First-principles data

Crystal & Case & Theory & Remark & Defect segregation energy with respect to bulk Al$_3$Sc (negative = bound) [eV] \\
\hline
diffusion of the pair of substitutional Ge and a vacancy on Al sites along the coincidence interface of Al3Sc(111) with O-terminated α-quartz SiO2(0001) & commensurate 3:4 interface supercell, rotated 30°, SiO$_2$ strained 1.7%/1.7% & DFT-PBEsol & the same calculation in r2SCAN missed its lab check; an idealized interface; a lower structure may exist & -1.92 \\
diffusion of the pair of substitutional Ti and a vacancy on Al sites along the coincidence interface of Al3Sc(111) with Ti-terminated TiN(111) & matched at 1:4 surface cells, rotated by 0°, TiN strained by -3.4% and -3.4% & DFT-PBEsol & the same calculation in r2SCAN missed its lab check; an idealized interface; not relaxed in its magnetic state & 0.22 \\
diffusion of the pair of substitutional Mg and a vacancy on Al sites along the Σ5 (210)[001] symmetric tilt grain boundary in L12 Al3Sc & - & DFT-r2SCAN & not checked against measurements & -1.08 \\